DFT results

* Al0.25Ga0.75N/Si3N4 heterostructure formed on the polar surfaces of Al0.25Ga0.75N, N dangling bond (backed by two Si and one Al) with Se in place of the N (charge +1; spin moment 1 μB; 1.4 Å into the amorphous Si3N4 from the interface at the metal face (0001) of Al0.25Ga0.75N; nearest its centre are Se at 0.0 Å, Si at 2.3 Å and Si at 2.3 Å) in a stack: PBEsol on HSE06 geometries (remark: atoms' shifts narrowly missed their lab check; one small model of the interface; its carriers may lie in a trap of the stack's own) defect-induced Si 2p BE shift without final-state effects (mean of 2 atoms 2.3 Å from the defect center) 0.23 eV, defect-induced initial-state Al 2p CLS of a single atom at 2.4 Å from the centre of the defect 0.15 eV, defect-induced initial-state N 1s binding-energy shift for one atom 2.9 Å from the defect center (lower-valued of 2 site types at that distance) 0.22 eV, defect-induced initial-state N 1s binding-energy shift for one atom 2.9 Å from the defect center (higher-valued of 2 site types at that distance) 1.38 eV, defect-induced initial-state N 1s CLS of a single atom at 3.0 Å from the centre of the defect 0.38 eV, defect-induced initial-state N 1s binding-energy shift for one atom 3.1 Å from the defect center (lower-valued of 2 site types at that distance) 0.28 eV
* Cu2O (111) surface, no adsorbates, etch step COF2(g) → COF (on 1 Cu and 1 O) + F (on 2 Cu), with the surface's Cu-Cu formed, and Cu-Cu, Cu-Cu, Cu-O and Cu-O parted (COF2 breaking its C-F bond), 1.24 nm² cell: r2SCAN+rVV10 (remark: the path starts from an adduct; the reference surface relaxed to a lower form; the saddle covers only a later part of the step; the surface is metastable, as it has a lower form) change in zero-point energy from the adsorbed state to the transition state -0.02 eV
* amorphous In-Ga-Zn oxide (In:Ga:Zn = 1:4:1), O atom (bonded to 2 In and 1 Ga at 1.85 to 2.14 Å), defect-free, quenched sample 5: LAK on r2SCAN geometries (remark: such values missed their lab check; a learned potential made the glass; the sign means little, as η is near 1) nuclear quadrupole coupling constant C_Q of ¹⁷O -4.82 MHz
* the reaction chd* → cyclo[CH2CHCHCHCHCH]* + H* on Ru(0001) precovered with 7.9 CO per nm², 1.02 nm² cell, chd: 1,3-cyclohexadiene: RPBE//rev-vdW-DF2 (remark: any barrier to entering the layer is left out) transition-state energy relative to the gas-phase reactant 1.54 eV
* pristine (010) facet of Pnma NiSi (smallest lattice constant b), surface Ni atom (bonded to 4 Si, and to Mg of the adsorbate; level with the adsorbate-free surface's top heavy atom) beside adsorbed MgCp2 (with a ligand detached from its metal), coverage 0.89 per nm²: r2SCAN ΔSCF on r2SCAN+rVV10 geometries (remark: its lab check passed, but had no case like this; the thin slab distorts; the surface is metastable, as it has a lower form; partly dissociated, with a bond stretched by over 18%; at best metastable, as a reacted form is lower) Ni 2p3/2 CLS relative to the substrate component -0.69 eV, initial-state component of the Ni 2p3/2 binding energy shift with respect to the substrate line -0.79 eV, Ni 2p3/2 core-level shift from the substrate line (final-state part only) 0.10 eV
* silver interfacial diffusion at the coincidence-lattice interface of Cu(111) against Ru(0001), matched at 13:12 surface cells, rotated by 16.1°, Ru strained by -2.7% and -2.7%: PBEsol (remark: the same calculation in r2SCAN missed its lab check; an idealized interface) relative energy of substitutional Ag, referenced to the most stable Ag state there 0.00 eV, energy of the Ag–vacancy pair on the Cu lattice sites above the Ag ground-state configuration there 0.81 eV
* c-indium(III) oxide, Co substitutional on In, on the In site with 6 O neighbours at a mean 2.18 Å, net spin 3 μB at charge +1 and 4 μB at charge 0, in a metastable form at charge +1: HISS ΔQ (+1/0) 2.61 amu^½ Å, largest atom displacement on changing charge state, +1/0 0.22 Å
* hydroxyl-terminated hexagonal La2O3(0001) with a surface OH density of 10.0 nm⁻², band of the O-H stretch of hydrogen-bonded OH bonded to Hf and two La (one mode per cell) at the reacting site after the step O-H* + HfCl4 → O-HfCl3* + HCl, 1.2 nm² cell: rev-vdW-DF2 (remark: such values missed their lab check in r2SCAN+rVV10; one of several forms of this termination; the product may have lower forms) harmonic wavenumber 3434 1/cm
* gaseous MnCp(CO)(SMe2), name: carbonyl(cyclopentadienyl)(dimethyl sulfide)manganese: PBE0-D3(BJ)//ωB97X-D3(BJ) Eel(quintet) − Eel(triplet) 0.24 eV
* reaction Rh(CH2CHCHCH2)(Cp)* + O* → Rh(Cp)* + CH2CHCHCH2O* on Rh(111): harmonic transition-state theory on rev-vdW-DF2 (remark: this method missed its lab check on barriers; an adsorbate's ring lies on the surface, and has nearly left its metal; DFT didn't follow the whole path) log10(kf/s⁻¹) at 200 °C, per site at unit coverages -9.6, log10(kf/s⁻¹) at 300 °C, per site at unit coverages -5.8, log10(kf/s⁻¹) at 400 °C, per site at unit coverages -3.1
* cubic aluminum arsenide, Ti substitutional on Al, net spin 0 μB at charge +1 and 1 μB at charge 0: r2SCAN (remark: such values missed their lab check) relaxation energy in charge state +1, from the equilibrium geometry of charge state 0 0.15 eV, Huang–Rhys factor in charge state +1, starting from the geometry of charge state 0 5.3, effective phonon frequency ħΩ for charge state +1 in the +1/0 configuration coordinate diagram 26 meV, relaxation energy in charge state 0, from the equilibrium geometry of charge state +1 0.15 eV, Huang–Rhys factor in charge state 0, starting from the geometry of charge state +1 5.3, effective phonon frequency ħΩ for charge state 0 in the +1/0 configuration coordinate diagram 26 meV
* H-terminated 4H-SiC(0001) (one H per top Si) with 9.2 H per nm² replaced by Br, 0.98 nm² cell: HSE06//r2SCAN+rVV10 (remark: a rebuilt layer, which a real surface needn't reach; on the hexagonally stacked one of this polytype's two terraces; r2SCAN+rVV10 missed its lab check on level shifts) valence band maximum of the slab's upper half relative to vacuum -5.70 eV, lowest unoccupied eigenvalue of the upper half of the slab, aligned to the vacuum level -3.87 eV
* α-cristobalite SiO2(101) with 4.9 single silanols per nm², band of the bend of CH bonded to two C and Hf (mixed with the bend of OH bonded to Si; skeletal bend at CH bonded to two C and Hf; the 5th highest in wavenumber of 5 such; 9 modes per cell) at the reacting site after the step O-Hf(C5H5)2Cl* + H2O → O-Hf(C5H5)2(OH)* + HCl (earlier: HfCp2Cl2 binds at O-H and loses Cl as HCl), 1.6 nm² cell: r2SCAN+rVV10 (remark: not checked against measurements; the product may have lower forms) out-of-plane IR intensity per cell 77 km/mol
* bare Mo(110) surface, one impact of a neutral 50 eV Ar atom, incident along the normal, aimed at a point 0.1 Å from the highest Mo atom, on a line that passes 0.10 Å from Mo at the top and 1.47 Å from Mo 2.1 Å below the top, slab at 0 K, depths below the host's highest atom, negative above it: r2SCAN molecular dynamics (remark: one trajectory, not a mean) distance from the projectile to the nearest atom at 28.3 fs 2.05 Å, distance from the projectile to the nearest atom at 38.2 fs 3.30 Å, distance from the projectile to the nearest atom at 46.9 fs 3.70 Å, distance from the projectile to the nearest atom at 55.6 fs 4.16 Å, distance from the projectile to the nearest atom at 64.3 fs 4.67 Å
* hydroxylated monoclinic HfO2(-111), with 2.3 terminal OH and 2.3 bridging OH per nm², Fe atom (in C4FeO4; bonded to 4 C, and to O of the surface) of the adsorbed product of the step Fe(CO)5 → Fe(CO)4* + CO, coverage 0.76 per nm²: r2SCAN+rVV10 (remark: the product may have lower forms) shortest Fe-C bond distance 1.75 Å, length of the longest iron–carbon bond 1.81 Å, Fe(adsorbate)-O(surface) bond distance 2.06 Å, perpendicular height above the outermost heavy atom of the adsorbate-free substrate 1.6 Å
* RuAl in Pm-3m, Br migration by the interstitial mechanism, under 1 bar each of HBr and H2, as if the solution stayed dilute and no compound formed: PBEsol + harmonic transition-state theory on rescaled r2SCAN geometries and vibrations (remark: not checked against measurements; the small cell strains the interstitial, raising its energy; the small cell strains the saddle, raising its energy) common logarithm of the permeability coefficient in atoms per metre per second at 100 °C -92.8, common logarithm of the permeability coefficient in atoms per metre per second at 400 °C -43.7, common logarithm of the permeability coefficient in atoms per metre per second at 800 °C -20.8